First-principles data

compound & symmetry & functional & result \\
\hline
LaAu4Al & Cmmm & r2SCAN meta-GGA & electrons per atom (filled shells, Al 3p) 2.5; band centre from the Fermi level (filled shells, Al 3p) -3.78 eV \\
Sc3Zr2Si3 & P6_3/mcm & r2SCAN meta-GGA & electrons per atom (filled shells, Sc 3d) 1.8; band centre from the Fermi level (filled shells, Sc 3d) -1.32 eV; electrons per atom (filled shells, Zr 4d) 3.2; band centre from the Fermi level (filled shells, Zr 4d) -1.98 eV; electrons per atom (filled shells, Si 3p) 3.2; band centre from the Fermi level (filled shells, Si 3p) -2.44 eV \\
Cu2Sn & P4/nmm & r2SCAN meta-GGA & electrons per atom (filled shells, Cu 3d) 9.8; band centre from the Fermi level (filled shells, Cu 3d) -3.31 eV; electrons per atom (filled shells, Sn 5s) 1.6; band centre from the Fermi level (filled shells, Sn 5s) -7.29 eV; electrons per atom (filled shells, Sn 5p) 3.0; band centre from the Fermi level (filled shells, Sn 5p) -3.46 eV \\
Mn3RuIr12 & P4/mmm & r2SCAN meta-GGA & electrons per atom (filled shells, Mn 3d) 5.6; band centre from the Fermi level (filled shells, Mn 3d) -2.87 eV; electrons per atom (filled shells, Ru 4d) 7.2; band centre from the Fermi level (filled shells, Ru 4d) -3.52 eV; electrons per atom (filled shells, Ir 5d) 7.9; band centre from the Fermi level (filled shells, Ir 5d) -3.62 eV \\
KCoTiS3 & P2_1/m & r2SCAN meta-GGA & electrons per atom (filled shells, S 3p) 4.8; band centre from the valence band top (filled shells, S 3p) -3.62 eV \\
C16H22F4I2N2 & P-1 & r2SCAN+rVV10 & electrons per atom (filled shells, C 2p) 2.8; band centre from the valence band top (filled shells, C 2p) -5.06 eV; electrons per atom (filled shells, H 1s) 0.7; band centre from the valence band top (filled shells, H 1s) -5.22 eV; electrons per atom (filled shells, N 2p) 3.8; band centre from the valence band top (filled shells, N 2p) -4.32 eV \\
ScZn2In & Amm2 & r2SCAN meta-GGA & electrons per atom (filled shells, In 5p) 2.9; band centre from the Fermi level (filled shells, In 5p) -3.23 eV \\
MgMn5Cr(PO4)6 & P1 & r2SCAN+U & electrons per atom (filled shells, Mn 3d) 5.0; band centre from the valence band top (filled shells, Mn 3d) -3.17 eV; electrons per atom (filled shells, Cr 3d) 4.0; band centre from the valence band top (filled shells, Cr 3d) -2.33 eV; electrons per atom (filled shells, P 3p) 1.0; band centre from the valence band top (filled shells, P 3p) -5.92 eV \\
Li3PaU2S6 & C2/m & r2SCAN meta-GGA & electrons per atom (filled shells, S 3p) 4.6; band centre from the Fermi level (filled shells, S 3p) -4.18 eV \\
ScFe2Si2 & I4/mmm & r2SCAN meta-GGA & electrons per atom (filled shells, Sc 3d) 2.0; band centre from the Fermi level (filled shells, Sc 3d) -2.30 eV; electrons per atom (filled shells, Fe 3d) 6.8; band centre from the Fermi level (filled shells, Fe 3d) -2.86 eV; electrons per atom (filled shells, Si 3p) 3.3; band centre from the Fermi level (filled shells, Si 3p) -3.80 eV \\
BaSrPdO3 & C2/m & r2SCAN meta-GGA & electrons per atom (filled shells, Ba 5p) 5.9; band centre from the valence band top (filled shells, Ba 5p) -11.69 eV; electrons per atom (filled shells, Pd 4d) 8.6; band centre from the valence band top (filled shells, Pd 4d) -2.66 eV; electrons per atom (filled shells, O 2p) 5.2; band centre from the valence band top (filled shells, O 2p) -2.61 eV \\
CoSn2O5 & Cmcm & r2SCAN+U & electrons per atom (filled shells, O 2p) 5.1; band centre from the valence band top (filled shells, O 2p) -3.13 eV \\
Y2RuAl3 & R-3m & r2SCAN meta-GGA & electrons per atom (filled shells, Y 4d) 2.1; band centre from the Fermi level (filled shells, Y 4d) -2.05 eV; electrons per atom (filled shells, Ru 4d) 7.5; band centre from the Fermi level (filled shells, Ru 4d) -1.93 eV; electrons per atom (filled shells, Al 3p) 2.3; band centre from the Fermi level (filled shells, Al 3p) -2.87 eV \\
Sr2Pt3Al9 & Cmcm & r2SCAN meta-GGA & electrons per atom (filled shells, Pt 5d) 9.0; band centre from the Fermi level (filled shells, Pt 5d) -4.40 eV; electrons per atom (filled shells, Al 3p) 2.3; band centre from the Fermi level (filled shells, Al 3p) -3.54 eV \\
V4GeSiN2 & P-6m2 & r2SCAN meta-GGA & electrons per atom (filled shells, Si 3p) 2.9; band centre from the Fermi level (filled shells, Si 3p) -4.01 eV; electrons per atom (filled shells, N 2p) 4.1; band centre from the Fermi level (filled shells, N 2p) -6.41 eV \\
Pd7InAs2 & I4/mmm & r2SCAN meta-GGA & electrons per atom (filled shells, As 4s) 1.6; band centre from the Fermi level (filled shells, As 4s) -12.32 eV; electrons per atom (filled shells, As 4p) 3.5; band centre from the Fermi level (filled shells, As 4p) -4.96 eV \\